Computed values

Calculations on MnAlGe (Imm2) with r2SCAN yield a B_0 of 82 GPa.